Simulation summary

With N12-SX, we obtain for a Ga_Sn center in a sheet of SnSe (1 in 18) (remark: doubtful) a total spin moment ms of the cell of 1 Bohr magnetons.

Calculations on a Sb_Te center in Cd₅S₃Te₂ (space group Cm, monoclinic) (1 in 6) with vdW-DF2 (remark: doubtful: the moment doesn't fit the electron count, so bands are partly filled on this k-mesh) yield a total spin moment ms of the cell of 0.658 Bohr magnetons and a maximum spin magnetic moment on a single atom of 0.123 Bohr magnetons.

With LDA, we obtain for a Cl_Se center (next to 1 In and 3 Zn) in Zn₃InAlSe₆ (space group R3, rhombohedral) (1 in 18) (remark: doubtful: the moment doesn't fit the electron count, so bands are partly filled on this k-mesh) a total spin moment ms of the cell of 0.875 Bohr magnetons and a maximum spin magnetic moment on a single atom of 0.327 Bohr magnetons.

With PBEsol, we obtain for a Fe_Co center (site 2 of 2) in Co₃Se₄O₁₀Cl₂ (space group C2/m, monoclinic) (1 in 6) a total spin moment ms of the cell of 19 Bohr magnetons and a maximum spin magnetic moment on a single atom of 3.599 Bohr magnetons.